We ran HSE06@PBE on paraelectric LiNbO3 (R-3c) (at 2.5 GPa) and found that its computed band gap is 4.58 eV. Experiment gives LiNbO3 (phase not stated) at ambient pressure a band gap of 4.19 eV (6 K, indirect, optical absorption).
When AlF3 (Pm-3m) (+1.5% biaxial strain in the (111) plane) is calculated with PBE+D3(BJ), the computed band gap is 7.48 eV. Experiment gives unstrained AlF3 (R-3c) a band gap of 11.0 eV (approximate value).